| formula | system | theory | remark | isotropic part a_iso of the ¹⁸¹Ta hyperfine tensor [MHz] |
|---|---|---|---|---|
| m-HfO₂ | defect pair of a La-for-Hf substitution and a Ta-for-Hf substitution, charge +1, spin 1/2, about C1 symmetry, nucleus: Ta with 7 O at 1.89 to 2.23 Å, part of the defect, 3.91 Å from the atom with the most spin | DD-PBE0 on HSE06 geometries | transition-metal guests' couplings missed their lab check; the PAW potential made test molecules' isotropic parts too large; the isotropic part lacks core polarization | -0.96 |